DFT results

Calculations on monoclinic AgTa$_{2}$Te$_{4}$ in C2/m with r²SCAN+rVV10 yield a volume of 25 Å³/atom.